DFT results

yttrium dihydride in contact with germanium(111) by r2SCAN with HSE06 band edges (remark: this method failed its lab check) → electron barrier 0.43 eV, hole barrier 0.22 eV